Simulation summary

formula  case  method  remark  result
intermediate in the aqueous cleavage of the Si-O bond of Si(CH2CH2CF3)(CH3)2-OSiH3 (a cluster model of a silylated oxide or low-k film) by HF  3 further explicit waters, etchant at 1 mol/L, associative path; at this point: adduct  B3LYP-D4/C-PCM  -  Si–O(leaving group) distance 1.826 Å; interatomic distance between Si and F in the new bond 1.970 Å; new bond–leaving group bond angle 170 degrees
amorphous SiO2 surface model (OH coverage = 4.1 nm⁻²)  band of the bend of OH bonded to Hf and Si (mixed with the Si-O stretch of O bonded to Hf and Si; one mode per cell) at the reacting site after the step O-H* + O-Hf(OH)3* → (O)2Hf(OH)2* + H2O (earlier: HfCl4 binds at O-H and loses Cl as HCl, then H2O replaces the grafted group's Cl with OH, releasing HCl (three times)), 1.5 nm² cell  rev-vdW-DF2  such values missed their lab check in r2SCAN+rVV10; one small patch, and a learned potential made the glass; the product may have lower forms  wave number (harmonic) 998 cm⁻¹
GaN  B at the Ga position paired with Mn at the Ga position, charge +2, Cs symmetry  r2SCAN meta-GGA  -  average B–N bond length over 3 bonds to the defect B 1.532 Å; total magnetic moment (spin contribution) 2 μB
aqueous conversion of [RuO(C2O4)(H2O)3] (octahedral, triplet, ligand bound by 2 carboxyl O) to [Ru(C2O4)(OH)2(H2O)2] (octahedral, singlet, ligand bound by 2 carboxyl O)  balanced by liquid water; ligand, in any protonation state: oxalate  r²SCAN-D4/SMD//B3LYP-D4 with no outer waters  not checked against measurements  standard Gibbs energy difference (products − reactants) at 25 °C 22.4 kJ mol⁻¹